Simulation summary

Task: estimate the r²SCAN result for a substitutional As atom (AsGe) in germanium.
Answer: Q_Bader(As), q = +1 -0.43 e

Task: estimate the r²SCAN result for As on In's site in InAl7N8 (space group Cm) (an ordered alloy).
Answer: Q_Bader(As), q = +2 2.23 e and Q_Bader(As), q = 0 1.29 e

Q: What does r²SCAN give for the As interstitial (As_i) in alpha-gallium oxide (space group R-3c)?
A: The Q_Bader(As), q = +3 is 1.83 e and the Q_Bader(As), q = +1 is 0.95 e.

Task: estimate the r²SCAN result for the As interstitial (As_i) in HZO (space group P-1) (an ordered alloy).
Answer: Q_Bader(As), q = +5 2.76 e, Q_Bader(As), q = +3 1.85 e, Q_Bader(As), q = +1 0.73 e, Q_Bader(As), q = -1 -0.25 e and Q_Bader(As), q = -3 -1.15 e

Task: estimate the r²SCAN result for an As-for-F substitution (AsF) in rhombohedral aluminum fluoride.
Answer: Q_Bader(As), q = +4 2.14 e, Q_Bader(As), q = +3 1.51 e, Q_Bader(As), q = +2 0.73 e, Q_Bader(As), q = +1 0.05 e, Q_Bader(As), q = 0 -0.65 e and Q_Bader(As), q = -1 -1.32 e

Q: What does r²SCAN+rVV10 give for the As interstitial (As_i) in indium antimonide?
A: The Q_Bader(As), q = +1 is -0.46 e.

Task: estimate the r²SCAN result for an As-for-F substitution (AsF) in rutile magnesium fluoride (remark: this charge state isn't settled).
Answer: Q_Bader(As), q = -2 -2.17 e

Q: What does r²SCAN+rVV10 give for interstitial As in zinc-blende InP (space group F-43m)?
A: The Q_Bader(As), q = +3 is 0.36 e.

Q: What does r²SCAN+rVV10 give for an As-for-Mo substitution (AsMo) in α-molybdenum ditelluride?
A: The Q_Bader(As), q = +1 is -0.09 e, the Q_Bader(As), q = 0 is -0.08 e, the Q_Bader(As), q = -1 is -0.07 e and the Q_Bader(As), q = -2 is -0.03 e.

Q: What does r²SCAN give for As on O's site in ferroelectric LiNbO3 (space group R3c)?
A: The Q_Bader(As), q = +3 is 0.83 e, the Q_Bader(As), q = +1 is -0.11 e and the Q_Bader(As), q = -1 is -0.94 e.

Task: estimate the r²SCAN result for an As-for-O substitution (AsO) in zirconium silicate (space group I41/amd).
Answer: Q_Bader(As), q = +5 1.76 e, Q_Bader(As), q = +3 0.59 e, Q_Bader(As), q = +1 -0.47 e, Q_Bader(As), q = 0 -0.99 e and Q_Bader(As), q = -1 -1.46 e

Task: estimate the r²SCAN result for As on Si's site in beta-Si3N4 (space group P63/m) (remark: this charge state isn't settled).
Answer: Q_Bader(As), q = -5 -0.65 e